We ran r²SCAN on an intermetallic Y2MgCu2(111) slab (space group P4/mbm) and found that its specific surface energy is 1.20 J/m^2.